DFT results

1. Pb2Sn2SeS2Te [Pmmm]: LDA highest Γ-point phonon frequency of the simulation cell 212.4 1/cm
2. CuCl3 [C2/m], -2.4% axial strain in the [001] direction: rVV10 highest Γ-point phonon frequency of the simulation cell 273.1 1/cm, largest atomic spin magnetic moment 0.677 Bohr magnetons, E_strain 0.938 meV per atom, uniaxial tensile stress (negative in compression) -0.590 GPa
3. Ge4As3P [I4mm]: SevenNet-0 (machine-learned potential) highest Γ-point phonon frequency of the simulation cell 308.2 1/cm, GeP–GeAs mixing energy (I4mm endmembers as reference) 0.917 meV per atom
4. Ca2SF2 [I4/mmm]: PBE0 highest Γ-point phonon frequency of the simulation cell 418.5 1/cm
5. Cs2BaSrBi2 [P-4m2]: HSE06 highest Γ-point phonon frequency of the simulation cell 122.5 1/cm, CsSrBi–CsBaBi mixing energy (P4/nmm endmembers as reference) 6.729 meV per atom
6. HgInSbS [Cm]: PET-OMAD-S+D3(BJ) (machine-learned potential) highest Γ-point phonon frequency of the simulation cell 299.3 1/cm
7. Sc2AsTe [C2/m]: PET-MAD-S 1.6 (machine-learned potential) highest Γ-point phonon frequency of the simulation cell 246.5 1/cm
8. InGaAs2 [Cm]: r²SCAN highest Γ-point phonon frequency of the simulation cell 258.2 1/cm, InAs–GaAs mixing energy (P63mc endmembers as reference) 10.02 meV per atom
9. MoSi2-type TaNi2: MACE-MPA-0 (machine-learned potential) highest Γ-point phonon frequency of the simulation cell 214.8 1/cm
10. CdSe [P3_221]: rVV10 highest Γ-point phonon frequency of the simulation cell 190.9 1/cm
11. Zn3CdHg2Se4Te2 [Cm]: r²SCAN highest Γ-point phonon frequency of the simulation cell 200.5 1/cm, Cd2HgSe2Te–Zn2HgSe2Te mixing energy (P3m1 endmembers as reference) 8.411 meV per atom
12. Mn2As7P [P1]: r²SCAN highest Γ-point phonon frequency of the simulation cell 378.0 1/cm, MnP4–MnAs4 mixing energy (P-1 endmembers as reference) 14.75 meV per atom